DFT results

DFT-r2SCAN gives PdAgAuIn intermetallic (I-4m2) an elastic tensor component C$_{11}$ of 152 GPa, an elastic tensor component C$_{12}$ of 105 GPa, an elastic tensor component C$_{13}$ of 127 GPa, an elastic tensor component C$_{33}$ of 144 GPa, an elastic tensor component C$_{44}$ of 51.6 GPa and an elastic tensor component C$_{66}$ of 20.5 GPa.
r2SCAN+rVV10 predicts that the potassium cerium telluride KCeTe$_2$ (R-3m) has a shear elastic modulus of 17.3 GPa, a modulus of elasticity of 43.3 GPa, a negative ratio of transverse to axial strain of 0.25, a crystal density of 4.78 g cm⁻³, a bulk modulus −V(∂P/∂V) of 28.6 GPa and a universal anisotropy of 1.1.
r2SCAN+rVV10 predicts that KCaAsO$_4$·8H$_2$O (Amm2) has an average volume per atom of 9.3 Å^3/atom.
r2SCAN+rVV10 gives the tin bismuth antimonide Sn$_4$BiSb$_2$ (R-3m) an average net Bader charge per Sn atom of 0.28 e, an average net Bader charge per Bi atom of -0.31 e and an average net Bader charge per Sb atom of -0.41 e.
DFT-r2SCAN gives the barium ruthenium rhodium germanide BaRuRhGe$_2$ (I-4m2) a D(E$_F$) of 0.37 per eV per atom.
DFT-r2SCAN gives Sr3CoN3 (P63/m) a m*$_{DOS}$ (electrons) of 0.60 mₑ, a N$_c$ at 300 K of 1.2e+19 per cm³, an E(next same-spin CB) − E(lowest CB) of 0.60 eV, a hole effective mass m$_h$* of 4.1 mₑ, a valence-band density-of-states effective mass of 5.5 mₑ and a N$_V$ (300 K) of 3.3e+20 per cm³.
r2SCAN+rVV10 shifted to the HSE06 gap predicts that the cesium beryllium chloride CsBeCl$_3$ (C2/m) has a n (λ = 589 nm, E at 43° to a) of 1.66, a refractive index at 43° from [001] at a wavelength of 589 nm of 1.68 and a n$_b$(589 nm) of 1.68.
DFT-r2SCAN gives YBiTeO6 (P-31c) an E(VB) − E(VB−1) of 0.85 eV.